DFT results

Fe-Pt compound Fe₂Pt (I4/mmm, #139) | r2SCAN | density: 12.83 g/cm^3 | ΔE vs. competing phases: 51 meV atom⁻¹ | cohesive energy (E_coh): 5.20 eV per atom | DOS(E_F): 0.86 per eV per atom
CsSb₂S₄ (P-1, #2) | r2SCAN | density: 4.00 g/cm^3 | ΔE vs. competing phases: -3 meV atom⁻¹ | cohesive energy (E_coh): 3.15 eV per atom
Sr-Zn-Sn compound SrZnSn₂ (P2₁/m, #11) | r2SCAN | density: 5.93 g/cm^3 | ΔE vs. competing phases: 14 meV atom⁻¹ | cohesive energy (E_coh): 2.91 eV per atom | DOS(E_F): 0.23 per eV per atom
hexagonal BaAl₂O₄ (P6₃, #173) | r2SCAN | density: 4.07 g/cm^3 | ΔE vs. competing phases: -23 meV atom⁻¹ | cohesive energy (E_coh): 6.27 eV per atom
Cs₅AsS₄F₂ (Amm2, #38) | r2SCAN+rVV10 | density: 3.60 g/cm^3 | ΔE vs. competing phases: 83 meV atom⁻¹ | cohesive energy (E_coh): 3.38 eV per atom
ordered Na₀.₅Li₀.₅FeSi₂O₆ (C2, #5) | r2SCAN+U | density: 3.48 g/cm^3 | ΔE vs. competing phases: 4 meV atom⁻¹
manganese aluminum boride (MnAlB₄) (P6/mmm, #191), no spin | r2SCAN | density: 4.40 g/cm^3 | cohesive energy (E_coh): 5.24 eV per atom | DOS(E_F): 0.91 per eV per atom
SiI₂Br (C2/m, #12) | r2SCAN+rVV10 | density: 3.85 g/cm^3 | ΔE vs. competing phases: 7 meV atom⁻¹ | cohesive energy (E_coh): 2.82 eV per atom
cesium cobalt bromide (Cs₃CoBr₅) (Pnma, #62) | r2SCAN+U+rVV10 | density: 4.14 g/cm^3 | ΔE vs. competing phases: 0 meV atom⁻¹
CS₂O₃F₂ (P3₁21, #152) | r2SCAN+rVV10 | density: 2.53 g/cm^3 | ΔE vs. competing phases: 380 meV atom⁻¹ | cohesive energy (E_coh): 3.96 eV per atom
1T-VSe₂ (P-3m1, #164) | r2SCAN+rVV10 | density: 5.63 g/cm^3 | ΔE vs. competing phases: 11 meV atom⁻¹ | cohesive energy (E_coh): 4.29 eV per atom | DOS(E_F): 0.45 per eV per atom
Ir-Sn compound Ir₃Sn₇ (Im-3m, #229) | PBEsol | density: 11.32 g/cm^3 | ΔE vs. competing phases: -16 meV atom⁻¹ | DOS(E_F): 0.13 per eV per atom
Fe3Rh (P4/mmm) | r2SCAN | density: 8.93 g/cm^3 | ΔE vs. competing phases: -13 meV atom⁻¹ | cohesive energy (E_coh): 5.02 eV per atom | DOS(E_F): 0.32 per eV per atom
antiperovskite Rb3AuO (Pm-3m) | r2SCAN | density: 4.66 g/cm^3 | ΔE vs. competing phases: 20 meV atom⁻¹ | cohesive energy (E_coh): 2.45 eV per atom
Sc-Ti-Ni compound Sc₄TiNi₅ (Cmmm, #65) | r2SCAN | density: 5.71 g/cm^3 | cohesive energy (E_coh): 4.84 eV per atom | DOS(E_F): 0.754 per eV per atom
SiAs₄Te₇ (P-3m1, #164) | r2SCAN | density: 5.93 g/cm^3 | ΔE vs. competing phases: 89 meV atom⁻¹ | cohesive energy (E_coh): 2.60 eV per atom
P₂Cl₄ (P2₁/c, #14) | rev-vdW-DF2 | density: 2.10 g/cm^3 | ΔE vs. competing phases: 36 meV atom⁻¹
Ti2TcCo (Fm-3m) | r2SCAN | density: 7.54 g/cm^3 | ΔE vs. competing phases: -38 meV atom⁻¹ | cohesive energy (E_coh): 5.60 eV per atom | DOS(E_F): 0.32 per eV per atom
MnUO4 (Imma) | r2SCAN+U | density: 7.59 g/cm^3 | ΔE vs. competing phases: -19 meV atom⁻¹ [measured: density = 7.57 g/cm³ (X-ray density)]
Sr2Mg(CO3)3 (P31c) | r2SCAN | density: 3.41 g/cm^3 | ΔE vs. competing phases: 28 meV atom⁻¹ | cohesive energy (E_coh): 5.93 eV per atom
rutile GeO₂ | r2SCAN | density: 6.22 g/cm^3 | ΔE vs. competing phases: -472 meV atom⁻¹ | cohesive energy (E_coh): 5.00 eV per atom [measured: density = 6.239 g/cm³ (tetragonal, 298 K), cohesive energy = 4.9919 eV per atom (tetragonal, 0 K)]
CeRuB2 (Pnma) | r2SCAN | density: 8.52 g/cm^3 | ΔE vs. competing phases: -5 meV atom⁻¹ | cohesive energy (E_coh): 6.28 eV per atom | DOS(E_F): 0.21 per eV per atom
Ca2Cu2Sn (C2/c) | r2SCAN | density: 4.96 g/cm^3 | ΔE vs. competing phases: 67 meV atom⁻¹ | cohesive energy (E_coh): 3.43 eV per atom | DOS(E_F): 0.24 per eV per atom
yttrium gallium nitride (YGa₃N₄) (Cm, #8) | r2SCAN | density: 5.66 g/cm^3 | ΔE vs. competing phases: 220 meV atom⁻¹ | cohesive energy (E_coh): 4.73 eV per atom
CaIrO3 (Cmcm) | r2SCAN | density: 8.24 g/cm^3 | ΔE vs. competing phases: -2 meV atom⁻¹ | cohesive energy (E_coh): 5.43 eV per atom | DOS(E_F): 0.25 per eV per atom
lanthanum aluminum silicide (LaAlSi₂) (P-3m1, #164) | r2SCAN | density: 4.24 g/cm^3 | ΔE vs. competing phases: -5 meV atom⁻¹ | cohesive energy (E_coh): 4.78 eV per atom | DOS(E_F): 0.29 per eV per atom
Y4Ga2O9 (P21/c) | r2SCAN | density: 5.05 g/cm^3 | ΔE vs. competing phases: 29 meV atom⁻¹ | cohesive energy (E_coh): 6.46 eV per atom
B2 ScRu (Pm-3m) | revTPSS | density: 7.56 g/cm^3 | DOS(E_F): 0.85 per eV per atom [measured: density = 7.4 g/cm³ (B2)]
Sc₅SbTe₅ (Cm, #8) | rev-vdW-DF2 | density: 5.56 g/cm^3 | ΔE vs. competing phases: 28 meV atom⁻¹ | DOS(E_F): 0.48 per eV per atom
defect chalcopyrite CdGa₂S₄ | r2SCAN | density: 3.95 g/cm^3 | ΔE vs. competing phases: -30 meV atom⁻¹ | cohesive energy (E_coh): 3.50 eV per atom [measured: density = 4.03 g/cm³ (defect chalcopyrite)]
rhombohedral LaWN₃ | r2SCAN | density: 9.35 g/cm^3 | ΔE vs. competing phases: -93 meV atom⁻¹ | cohesive energy (E_coh): 6.47 eV per atom
BaB₂Se₄ (Cccm, #66) | r2SCAN+rVV10 | density: 4.63 g/cm^3 | ΔE vs. competing phases: 16 meV atom⁻¹ | cohesive energy (E_coh): 4.51 eV per atom